Calculated properties

Compound; Symmetry; System; experiment; Method; Result
monoclinic InAl3NAs3; Cm, monoclinic; -; -; PBE; "mass per unit volume 4.183 g/cm3; mean NN distance 2.302 Å; lattice constant a 6.756 Å; unit-cell parameter b 3.949 Å; unit-cell parameter c 25.96 Å; lattice angle β of the conventional cell 94.98 °"
rhombohedral C; R-3, rhombohedral; -; C (phase not stated): density = 2.26 g/cm³ (293 K); r2SCAN; "mass per unit volume 3.538 g/cm3; mean NN distance 1.490 Å; lattice constant a 6.353 Å; unit-cell parameter c 3.871 Å; minimum distance from C to any other atom 1.475 Å"
rhombohedral PbZnSSe; R3m, rhombohedral; -; -; PBEsol; "mass per unit volume 7.280 g/cm3; mean NN distance 2.664 Å; lattice constant a 3.889 Å; unit-cell parameter c 20.04 Å; Zn-site bond length averaged over the 6 nearest neighbours 2.641 Å"
trigonal YScInN3; P-3m1, trigonal; P-3m1 chemical order, 33% hetero-pairs; -; PBEsol; "mass per unit volume 6.353 g/cm3; mean NN distance 2.314 Å; lattice constant a 3.322 Å; unit-cell parameter c 15.90 Å"